According to DFT-PBE, Co2Cu (space group I4/mmm) has a lowest q = 0 optical phonon frequency ν_opt (minus sign if imaginary) of 162.7 1/cm. At the DFT (LDA) level, beta-Li3N ((10-10) in-plane biaxial strain of +2.25%, no out-of-plane cell relaxation) shows a lowest q = 0 optical phonon frequency ν_opt (minus sign if imaginary) of 224.5 1/cm, a ⟨ε∞⟩ of 5.410 and a directionally averaged long-wavelength refractive index of 2.326. When unstrained Li3N (P6/mmm) is measured, the refractive index is 2.12 (at 589 nm, only one index listed). At the SevenNet-l3i5 (machine-learned potential) level, Li2LuCl5 (space group I4/m) shows a lowest q = 0 optical phonon frequency ν_opt (minus sign if imaginary) of -31.55 1/cm. According to DFT-PBEsol, fluorite-type PtSn2 ((001) in-plane biaxial strain of -2.4%, no out-of-plane cell relaxation) has a lowest q = 0 optical phonon frequency ν_opt (minus sign if imaginary) of 146.3 1/cm.